Simulation summary

| formula | symmetry | functional | result |
|---|---|---|---|
| PtTl2F5 | Immm | r2SCAN | electron density of states mass 6.9 m_e; effective density of conduction states at 300 K 4.6e+20 per cm³; distance to the next conduction band of its spin 0.45 eV; hole mass 0.39 m_e; hole density of states mass 7.1 m_e; effective density of valence states at 300 K 4.8e+20 per cm³ |
| Co3NiMgO8 | R-3m | r2SCAN+U | electron density of states mass 11 m_e; effective density of conduction states at 300 K 9.1e+20 per cm³; distance to the next conduction band of its spin 0.20 eV; distance to the conduction bottom of the other spin 0.10 eV; hole mass 1.9 m_e; hole density of states mass 3.5 m_e |
| NpGa2F6 | P-3m1 | r2SCAN+rVV10 | electron density of states mass 27 m_e; effective density of conduction states at 300 K 3.5e+21 per cm³; distance to the next conduction band of its spin 0.09 eV; hole mass 1.1 m_e; hole density of states mass 1.2 m_e; effective density of valence states at 300 K 3.3e+19 per cm³ |
| NpCaK2F8 | I-4m2 | r2SCAN | electron density of states mass 29 m_e; effective density of conduction states at 300 K 4e+21 per cm³; distance to the next conduction band of its spin 0.00 eV; distance to the conduction bottom of the other spin 1.00 eV; hole density of states mass 34 m_e; effective density of valence states at 300 K 4.9e+21 per cm³ |
| PrSi2P6 | Cmc2_1 | r2SCAN | electron density of states mass 1.2 m_e; effective density of conduction states at 300 K 3.3e+19 per cm³; distance to the next conduction band 0.02 eV; hole mass 1.8 m_e; hole density of states mass 2.5 m_e; effective density of valence states at 300 K 1e+20 per cm³ |
| C18H18GeSn | P-1 | r2SCAN+rVV10 | electron density of states mass 3.7 m_e; effective density of conduction states at 300 K 1.8e+20 per cm³; distance to the next conduction band 0.00 eV; hole mass 10 m_e; hole density of states mass 11 m_e; effective density of valence states at 300 K 8.7e+20 per cm³ |
| Mn4(PO4)3 | Cc | r2SCAN+U | electron density of states mass 2.3 m_e; effective density of conduction states at 300 K 8.9e+19 per cm³; distance to the next conduction band of its spin 0.12 eV; distance to the conduction bottom of the other spin 2.61 eV; hole mass 5.4 m_e; hole density of states mass 6.4 m_e |
| Ti3La2O9 | I23 | r2SCAN | electron density of states mass 0.80 m_e; effective density of conduction states at 300 K 1.8e+19 per cm³; distance to the next conduction band 1.01 eV; hole mass 2.3 m_e; hole density of states mass 4.4 m_e; effective density of valence states at 300 K 2.3e+20 per cm³ |
| C12H8Br2N2O2Ru | Pc | r2SCAN+rVV10 | electron density of states mass 9.6 m_e; effective density of conduction states at 300 K 7.4e+20 per cm³; distance to the next conduction band 0.00 eV; hole mass 4.3 m_e; hole density of states mass 5.5 m_e; effective density of valence states at 300 K 3.3e+20 per cm³ |
| Fe2CuCl6 | Cc | r2SCAN+U+rVV10 | electron density of states mass 15 m_e; effective density of conduction states at 300 K 1.4e+21 per cm³; distance to the next conduction band of its spin 2.07 eV; hole mass 17 m_e; hole density of states mass 12 m_e; effective density of valence states at 300 K 1e+21 per cm³ |
| manganese(II) orthophosphate | P2_1/c | r2SCAN+U | electron density of states mass 0.29 m_e; effective density of conduction states at 300 K 4e+18 per cm³; distance to the next conduction band of its spin 1.20 eV; distance to the conduction bottom of the other spin 0.31 eV; hole mass 3.5 m_e; hole density of states mass 8.8 m_e |
| Cs2LiAgF4 | I-4 | r2SCAN | electron density of states mass 0.60 m_e; effective density of conduction states at 300 K 1.2e+19 per cm³; distance to the next conduction band 2.54 eV; hole density of states mass 28 m_e; effective density of valence states at 300 K 3.6e+21 per cm³; distance to the next valence band 0.73 eV |
| NaPH | P1 | r2SCAN | electron density of states mass 0.74 m_e; effective density of conduction states at 300 K 1.6e+19 per cm³; distance to the next conduction band 0.77 eV; hole mass 2.4 m_e; hole density of states mass 4.2 m_e; effective density of valence states at 300 K 2.1e+20 per cm³ |
| PuMgTlBr6 | P-31c | r2SCAN+rVV10 | electron density of states mass 11 m_e; effective density of conduction states at 300 K 8.8e+20 per cm³; distance to the next conduction band of its spin 0.00 eV; distance to the conduction bottom of the other spin 1.69 eV; hole density of states mass 22 m_e; effective density of valence states at 300 K 2.6e+21 per cm³ |
| PaCsH2F8 | P-3 | r2SCAN | electron density of states mass 36 m_e; effective density of conduction states at 300 K 5.5e+21 per cm³; distance to the next conduction band 0.46 eV; hole mass 15 m_e; hole density of states mass 23 m_e; effective density of valence states at 300 K 2.8e+21 per cm³ |
| In2NdRbI6 | R3 | r2SCAN+rVV10 | electron density of states mass 4.9 m_e; effective density of conduction states at 300 K 2.7e+20 per cm³; distance to the next conduction band 0.00 eV; hole mass 0.84 m_e; hole density of states mass 0.80 m_e; effective density of valence states at 300 K 1.8e+19 per cm³ |
| ReTl2O2F4 | C2/m | r2SCAN+rVV10 | electron density of states mass 19 m_e; effective density of conduction states at 300 K 2.1e+21 per cm³; distance to the next conduction band of its spin 0.14 eV; hole mass 30 m_e; hole density of states mass 14 m_e; effective density of valence states at 300 K 1.3e+21 per cm³ |
| calcium monoselenide | R3m | r2SCAN+rVV10 | electron density of states mass 1.5 m_e; effective density of conduction states at 300 K 4.4e+19 per cm³; distance to the next conduction band 1.53 eV; hole mass 0.59 m_e; hole density of states mass 2.1 m_e; effective density of valence states at 300 K 7.5e+19 per cm³ |
| ErCeK2Se4 | P2/m | r2SCAN+rVV10 | electron density of states mass 1.1 m_e; effective density of conduction states at 300 K 3e+19 per cm³; distance to the next conduction band of its spin 0.01 eV; distance to the conduction bottom of the other spin 0.09 eV; hole density of states mass 15 m_e; effective density of valence states at 300 K 1.5e+21 per cm³ |
| Mg5CaAs4 | P-3m1 | r2SCAN | electron density of states mass 1.7 m_e; effective density of conduction states at 300 K 5.7e+19 per cm³; distance to the next conduction band 0.16 eV; hole mass 0.36 m_e; hole density of states mass 0.55 m_e; effective density of valence states at 300 K 1e+19 per cm³ |
| BeKAs | Pnma | r2SCAN | electron density of states mass 1.9 m_e; effective density of conduction states at 300 K 6.8e+19 per cm³; distance to the next conduction band 0.00 eV; hole mass 0.43 m_e; hole density of states mass 2.7 m_e; effective density of valence states at 300 K 1.1e+20 per cm³ |
| Mg3BeAl8O16 | P63mc | r2SCAN | electron density of states mass 0.41 m_e; effective density of conduction states at 300 K 6.5e+18 per cm³; distance to the next conduction band 0.38 eV; hole mass 6.3 m_e; hole density of states mass 11 m_e; effective density of valence states at 300 K 9.7e+20 per cm³ |
| C12H12Na2O14Rb2 | P-1 | r2SCAN+rVV10 | electron density of states mass 12 m_e; effective density of conduction states at 300 K 1e+21 per cm³; distance to the next conduction band 0.04 eV; hole mass 2.9 m_e; hole density of states mass 11 m_e; effective density of valence states at 300 K 9.7e+20 per cm³ |
| CaMn2P2 | P-3m1 | r2SCAN | electron density of states mass 1.6 m_e; effective density of conduction states at 300 K 4.9e+19 per cm³; distance to the next conduction band of its spin 0.18 eV; hole mass 1.5 m_e; hole density of states mass 1.7 m_e; effective density of valence states at 300 K 5.5e+19 per cm³ |
| GaScTe3 | Pnma | r2SCAN+rVV10 | electron density of states mass 1.1 m_e; effective density of conduction states at 300 K 3e+19 per cm³; distance to the next conduction band 0.00 eV; hole mass 0.43 m_e; hole density of states mass 0.88 m_e; effective density of valence states at 300 K 2.1e+19 per cm³ |
| SrCr3P4O14 | P2_1/c | r2SCAN+U | electron density of states mass 9.4 m_e; effective density of conduction states at 300 K 7.3e+20 per cm³; distance to the next conduction band of its spin 0.00 eV; hole density of states mass 20 m_e; effective density of valence states at 300 K 2.2e+21 per cm³; distance to the next valence band of its spin 0.00 eV |
| CaSr4H10 | R-3m | r2SCAN | electron density of states mass 1.2 m_e; effective density of conduction states at 300 K 3.4e+19 per cm³; distance to the next conduction band 0.38 eV; hole mass 0.40 m_e; hole density of states mass 0.39 m_e; effective density of valence states at 300 K 6.1e+18 per cm³ |
| Tl2PbTcCl8 | P-1 | r2SCAN+rVV10 | electron density of states mass 13 m_e; effective density of conduction states at 300 K 1.2e+21 per cm³; distance to the next conduction band of its spin 0.12 eV; hole mass 5.4 m_e; hole density of states mass 7.7 m_e; effective density of valence states at 300 K 5.3e+20 per cm³ |
| Ba2SrPbSe4 | P2/m | r2SCAN+rVV10 | electron density of states mass 0.74 m_e; effective density of conduction states at 300 K 1.6e+19 per cm³; distance to the next conduction band 0.02 eV; hole mass 0.95 m_e; hole density of states mass 1.2 m_e; effective density of valence states at 300 K 3.4e+19 per cm³ |
| BiAc3K4O8 | R-3m | r2SCAN | electron density of states mass 3.8 m_e; effective density of conduction states at 300 K 1.8e+20 per cm³; distance to the next conduction band 0.45 eV; hole mass 2.3 m_e; hole density of states mass 8.8 m_e; effective density of valence states at 300 K 6.6e+20 per cm³ |
| Cd2GeAs4 | Pnma | r2SCAN | electron density of states mass 0.25 m_e; effective density of conduction states at 300 K 3.2e+18 per cm³; distance to the next conduction band 0.19 eV; hole mass 0.50 m_e; hole density of states mass 0.62 m_e; effective density of valence states at 300 K 1.2e+19 per cm³ |
| Pu2YRb3Te6 | C2/m | r2SCAN+rVV10 | electron density of states mass 12 m_e; effective density of conduction states at 300 K 1.1e+21 per cm³; distance to the next conduction band of its spin 0.01 eV; hole mass 0.79 m_e; hole density of states mass 0.99 m_e; effective density of valence states at 300 K 2.5e+19 per cm³ |